First-principles data

We ran PBEsol on NbWCN (No. 156) (pressurized to 9 GPa) and found that its volume is 10.3 Å³ per atom.
We ran PET-OMat-S (machine-learned potential) on FeAuPdMn (No. 119) and found that its volume is 14.8 Å³ per atom.